Computed values

Task: estimate the rev-vdW-DF2 result for Ru(101̄1) with adsorbed CH₃NHC.
Answer: closest C(ads)–Ru(surf) contact 2.07 Å, closest N(ads)–Ru(surf) contact 2.39 Å, longest carbon-nitrogen bond length in the adsorbate 1.47 Å, N–H bond length in the adsorbate 1.02 Å and C–H bond length in the adsorbate 1.10 Å